Within transition-state theory with Eckart tunneling on ωB97M-V//ωB97X-D3(BJ), the gas-phase protolysis Ru(C2H5)Cp(CO)2 + CH3OH → Ru(CH3O)Cp(CO)2 + C2H6 (remark: this method missed its lab check on rates; part of the path wasn't followed, so the barrier may be higher) is found to have a base-10 logarithm of the limiting high-pressure rate constant k$_{∞}$ in cm³ molecule⁻¹ s⁻¹ at 100 °C of -36.3, a base-10 logarithm of the limiting high-pressure rate constant k$_{∞}$ in cm³ molecule⁻¹ s⁻¹ at 200 °C of -31.9, a base-10 logarithm of the limiting high-pressure rate constant k$_{∞}$ in cm³ molecule⁻¹ s⁻¹ at 300 °C of -29.0 and a base-10 logarithm of the limiting high-pressure rate constant k$_{∞}$ in cm³ molecule⁻¹ s⁻¹ at 400 °C of -26.9.
A Si atom (bonded to O and 3 C) of intact adsorbed SiMe3(OH) on amorphous HfO2 with 6.7 OH per nm² (coverage 0.84 per nm²) was studied in PBEsol ΔSCF on r2SCAN+rVV10 geometries (remark: not checked against measurements; one small patch, and a learned potential made the glass), where its core-level Si 2p3/2 binding-energy shift (relative to Si bonded to O and 3 C in gaseous SiMe3(OH)) equals -0.79 eV.
Within optB88-vdW on rev-vdW-DF2 geometries, an ordered monolayer of the carboxylic acid C9H18O2 (R-COOH → RCOO* + ½ H2, R = octyl) on bare Pd(111) surface (4.36 molecules per nm², 2 per cell) (remark: not checked against measurements; r2SCAN+rVV10's magnetism here may be an artefact; noisy by about 0.05 eV) is found to have a work function of the surface without the monolayer of 5.57 eV.
Within r2SCAN + T-matrix and Boltzmann transport, the La$_{C}$ defect in 4H-carborundum (4H polytype, hexagonal (h) C site, charge +2, 1 unpaired electron, La relaxed off the site, no free-carrier scattering, 1e20 defects/cm³, averaged over directions) (remark: this method missed its lab check on dopants that give free carriers; the defect's scattering is probably a little low; leaves out scattering by the defect's spin or reorientation) is found to have a LTC at 300 K with the defect modelled solely by changes in interatomic force constants of 191 W/m-K.